Computed values

Calculations on AlCaLiN₂ (P-1) with HSE06 yield a computed bandgap of 3.8 eV. Calculations on the (012) surface of Ni2CuAl (Pmma) with RPBE (remark: on (012), C next to Ni, O to Al, Cu and Ni) yield a RPBE dissociative adsorption energy of CO (adjacent fragments) of -0.08 eV. Calculations on Sc₃YO₆ (P2₁/m) with r2SCAN yield a volume of 12 Å³/atom. With HSE06, we obtain for Rb2O2 (Immm) an E_f of -1.0 eV per atom. When it is measured, the formation enthalpy is -472 kJ/mol, or -1.223 eV/atom (298 K).